When the gas-phase reaction between VOCl$_{3}$ and CH$_{3}$ yielding VOCl$_{2}$ and CH$_{3}$Cl by abstraction is calculated with r²SCAN-D4//ωB97X-D3(BJ) (remark: the same calculation in ωB97M-V missed its lab check on transition metals' reaction enthalpies), the Δ$_{r}$H(298 K) is 17.6 kJ mol⁻¹.
We ran PBE0-D3(BJ)//ωB97X-D3(BJ) on the homogeneous gas-phase silylation step BBr$_{3}$ + SiHCl$_{3}$ → BBr$_{2}$SiCl$_{3}$ + HBr (remark: not checked against measurements) and found that its Δ$_{r}$H(298 K) is 67.5 kJ mol⁻¹.
We ran CCSD(T)//ωB97X-D3(BJ) on the gas-phase conversion of MoI$_{4}$ to Mo(CH$_{3}$O)I$_{3}$ via protonolysis by CH$_{3}$OH with release of HI (remark: the same calculation in ωB97M-V missed its lab check on transition metals' reaction enthalpies) and found that its Δ$_{r}$H(298 K) is 29.3 kJ mol⁻¹.
When the gas-phase abstraction Ni(EtCp)2 + F → Ni(cyclo[C(CHCH3)CHCHCHCH])(EtCp) + HF is calculated with PBE0-D3(BJ)//ωB97X-D3(BJ) (remark: the same calculation in ωB97M-V missed its lab check on transition metals' reaction enthalpies), the Δ$_{r}$H(298 K) is -215.9 kJ mol⁻¹.